formula & case & method & d$_{min}$(Pd–Pd) [Å] & longest Pd-Pd bond distance [Å] & bond length between surface Pd and adsorbate O [Å] \\
\hline
bare (111)-oriented palladium surface & surface Pd atom (bonded to 9 Pd, and to O of the adsorbate; 0.1 Å above the adsorbate-free surface's top heavy atom) beside intact adsorbed acetic acid, surface coverage 0.95 nm⁻² & r2SCAN+rVV10 & 2.77 & 2.81 & 2.18 \\